Computed values

SOGGA predicts that In3GaAsSb3 in Pm has an E_f of -0.04 eV atom⁻¹.
rVV10 gives CaAuLi in Imm2 (at p = 6 GPa) a density of electronic states g(E) within roughly 0.2 eV on either side of the Fermi level of 0.462 states/eV per atom.
DFT (r2SCAN) predicts that ordered Ag2AuTa0.5Nb0.5Se1.5S2.5 in Pm has a mean electronic dielectric constant ε∞ of 5.386 and a n∞ (orientational average) of 2.321.
hybrid DFT (HSE06) gives AgHg2GaS4 in I-42m (+2% (001) biaxial strain) (remark: without LO-TO splitting) a highest Γ-point phonon frequency of 334 cm^-1.